Simulation summary

Praseodymium on the indium site in corundum-type indium oxide was studied in r²SCAN with HSE06 band edges, where its unpaired electron count excluding 4f shells at charge +1 equals 1 and its unpaired electron count excluding 4f shells at charge 0 equals 0.00.
Promethium on the bismuth site in monoclinic VMgBiO₅ (#14) was studied in r²SCAN with HSE06 band edges (remark: further charges may be stable), where its unpaired electron count excluding 4f shells at charge +2 equals 0.00, its unpaired electron count excluding 4f shells at charge +1 equals 1 and its unpaired electron count excluding 4f shells at charge 0 equals 0.00.
Vanadium on the samarium site in rhombohedral SmRbO₂ (#166) was studied in r²SCAN with HSE06 band edges (remark: further charges may be stable), where its unpaired electron count excluding 4f shells at charge +2 equals 0.00, its unpaired electron count excluding 4f shells at charge +1 equals 1, its unpaired electron count excluding 4f shells at charge 0 equals 2 and its unpaired electron count excluding 4f shells at charge -1 equals 3.
Within r²SCAN with HSE06 band edges, Pm on Ca's site in CaGe4O9 (C2) is found to have an unpaired electron count excluding 4f shells at charge +1 of 0.00, an unpaired electron count excluding 4f shells at charge 0 of 1 and an unpaired electron count excluding 4f shells at charge -1 of 0.00.
Within r²SCAN with HSE06 band edges, Gd on La's site in La6WO12 (R-3) (remark: further charges may be stable) is found to have an unpaired electron count excluding 4f shells at charge +2 of 0.00, an unpaired electron count excluding 4f shells at charge +1 of 1 and an unpaired electron count excluding 4f shells at charge 0 of 0.00.
Within r²SCAN+rVV10 with HSE06 band edges, neodymium on the molybdenum site in molybdenite (molybdenum disulfide) (#194) (remark: further charges may be stable) is found to have an unpaired electron count excluding 4f shells at charge 0 of 1 and an unpaired electron count excluding 4f shells at charge -1 of 0.00.
Nd on Ca's site in BaCa2Si3O9 (P-1) (site 2i at 0.27 0.22 0.49) was studied in r²SCAN with HSE06 band edges, where its unpaired electron count excluding 4f shells at charge +1 equals 0.00, its unpaired electron count excluding 4f shells at charge 0 equals 1 and its unpaired electron count excluding 4f shells at charge -1 equals 0.00.
Within r²SCAN with HSE06 band edges, the dysprosium self-interstitial in cubic dysprosium oxide (#206) is found to have an unpaired electron count excluding 4f shells at charge +3 of 0.00, an unpaired electron count excluding 4f shells at charge +2 of 1, an unpaired electron count excluding 4f shells at charge +1 of 0.00, an unpaired electron count excluding 4f shells at charge 0 of 1 and an unpaired electron count excluding 4f shells at charge -1 of 2.
Sm on La's site in La2Si2O7 (P1) (site 1a at 0.06 0.53 0.48) was studied in r²SCAN with HSE06 band edges, where its unpaired electron count excluding 4f shells at charge 0 equals 0.00 and its unpaired electron count excluding 4f shells at charge -1 equals 1.
Tm on Mg's site in magnesite (MgCO3) (R-3c) was studied in r²SCAN with HSE06 band edges, where its unpaired electron count excluding 4f shells at charge +1 equals 0.00, its unpaired electron count excluding 4f shells at charge 0 equals 1 and its unpaired electron count excluding 4f shells at charge -1 equals 0.00.
Within r²SCAN with HSE06 band edges, magnesium on the erbium site in monoclinic MoErO₄Cl (#12) is found to have an unpaired electron count excluding 4f shells at charge +1 of 0.00, an unpaired electron count excluding 4f shells at charge 0 of 1 and an unpaired electron count excluding 4f shells at charge -1 of 0.00.
Gadolinium on the thorium site in orthorhombic dithorium oxide phosphate (#64) was studied in r²SCAN with HSE06 band edges, where its unpaired electron count excluding 4f shells at charge +2 equals 1, its unpaired electron count excluding 4f shells at charge +1 equals 0.00, its unpaired electron count excluding 4f shells at charge 0 equals 1 and its unpaired electron count excluding 4f shells at charge -1 equals 0.00.
Pr on Ba's site in BaSi7N10 (Pc) was studied in r²SCAN with HSE06 band edges, where its unpaired electron count excluding 4f shells at charge +1 equals 0.00, its unpaired electron count excluding 4f shells at charge 0 equals 1, its unpaired electron count excluding 4f shells at charge -1 equals 0.00, its unpaired electron count excluding 4f shells at charge -2 equals 1 and its unpaired electron count excluding 4f shells at charge -3 equals 0.00.
An erbium antisite on the cadmium site in orthorhombic CdErCsTe₃ (#63) was studied in r²SCAN+rVV10 with HSE06 band edges (remark: further charges may be stable), where its unpaired electron count excluding 4f shells at charge +1 equals 0.00 and its unpaired electron count excluding 4f shells at charge 0 equals 1.
Within r²SCAN+rVV10 with HSE06 band edges, Zr on Er's site in Cs2NaErCl6 (Fm-3m) is found to have an unpaired electron count excluding 4f shells at charge +1 of 0.00, an unpaired electron count excluding 4f shells at charge 0 of 1 and an unpaired electron count excluding 4f shells at charge -1 of 2.
Vanadium on the thulium site in rhombohedral TmRbO₂ (#166) was studied in r²SCAN with HSE06 band edges, where its unpaired electron count excluding 4f shells at charge +2 equals 0.00, its unpaired electron count excluding 4f shells at charge +1 equals 1, its unpaired electron count excluding 4f shells at charge 0 equals 2 and its unpaired electron count excluding 4f shells at charge -1 equals 3.
Within r²SCAN with HSE06 band edges, erbium on the calcium site in cubic perovskite cesium calcium fluoride (#221) (remark: further charges may be stable) is found to have an unpaired electron count excluding 4f shells at charge +1 of 0.00 and an unpaired electron count excluding 4f shells at charge 0 of 1.
Samarium on the potassium site in monoclinic VK₃O₃S (#11) (site 2e at 0.72 0.25 0.22) was studied in r²SCAN with HSE06 band edges (remark: further charges may be stable), where its unpaired electron count excluding 4f shells at charge +2 equals 0.00, its unpaired electron count excluding 4f shells at charge +1 equals 1 and its unpaired electron count excluding 4f shells at charge 0 equals 2.
Within r²SCAN+rVV10 with HSE06 band edges, zirconium on the samarium site in rhombohedral SmNaSe₂ (#166) (remark: further charges may be stable) is found to have an unpaired electron count excluding 4f shells at charge +1 of 0.00 and an unpaired electron count excluding 4f shells at charge 0 of 1.
Within r²SCAN with HSE06 band edges, samarium on the uranium site in tetragonal potassium uranate (#139) is found to have an unpaired electron count excluding 4f shells at charge 0 of 1, an unpaired electron count excluding 4f shells at charge -1 of 0.00, an unpaired electron count excluding 4f shells at charge -2 of 1 and an unpaired electron count excluding 4f shells at charge -3 of 0.00.
The neodymium self-interstitial in rhombohedral NdTlS₂ (#166) was studied in r²SCAN+rVV10 with HSE06 band edges, where its unpaired electron count excluding 4f shells at charge +3 equals 0.00, its unpaired electron count excluding 4f shells at charge +2 equals 1, its unpaired electron count excluding 4f shells at charge 0 equals 1, its unpaired electron count excluding 4f shells at charge -1 equals 0.00 and its unpaired electron count excluding 4f shells at charge -2 equals 1.
Terbium on the copper site in sulvanite-type copper tantalum sulfide was studied in r²SCAN with HSE06 band edges, where its unpaired electron count excluding 4f shells at charge +2 equals 0.00, its unpaired electron count excluding 4f shells at charge +1 equals 1, its unpaired electron count excluding 4f shells at charge 0 equals 0.00 and its unpaired electron count excluding 4f shells at charge -1 equals 1.
Within r²SCAN with HSE06 band edges, erbium on the bismuth site in monoclinic Bi₆ZnO₁₅P₂ (#5) (site 4c at 0.03 0.54 0.74) is found to have an unpaired electron count excluding 4f shells at charge +2 of 0.00, an unpaired electron count excluding 4f shells at charge +1 of 1 and an unpaired electron count excluding 4f shells at charge 0 of 0.00.
Promethium on the gallium site in triclinic AlGa₇O₁₂ (#2) (site 2i at 0.28 0.04 0.04) was studied in r²SCAN with HSE06 band edges, where its unpaired electron count excluding 4f shells at charge +1 equals 1 and its unpaired electron count excluding 4f shells at charge 0 equals 0.00.